Computed values

## corundum (Al2O3), gallium replacing aluminum paired with magnesium replacing aluminum, charge +2, spin 3/2, about C1 symmetry, nucleus: O with 3 Al at 1.90 to 2.00 Å, with the most spin
DFT-HSE06 results
spin-up minus spin-down p occupation in the atom's PAW sphere: 0.659 electrons

## monoclinic HfO2 in P2_1/c, no. 14, silicon replacing hafnium paired with zirconium replacing hafnium, charge +1, spin 1/2, about C1 symmetry, nucleus: O with 1 Si at 1.78 Å, 1 Hf at 2.39 Å and 1 Zr at 2.52 Å, 2.18 Å from the atom with the most spin
DFT-HSE06 results
spin-up minus spin-down p occupation in the atom's PAW sphere: 0.387 electrons